Computed values

InGaS<sub>3</sub> (No. 160) / r2SCAN+rVV10, averaged at 300 K / direction-averaged hole mass 1.89 m_e
CaLu<sub>2</sub>S<sub>4</sub> (No. 12) / r2SCAN, averaged at 300 K / direction-averaged hole mass 0.93 m_e